Calculated properties

| Crystal | Case | Method | Remark | Surface segregation energy from a substitutional site in bulk Au, solute left at its as-cleaved site (negative if bound) [eV] |
|---|---|---|---|---|
| Al impurity at the Sigma 11 (113) symmetric tilt boundary about [1-10] in fcc Au | one solute atom per 0.71 nm² | r2SCAN | not checked against measurements; a lower, rearranged form isn't counted | 0.54 |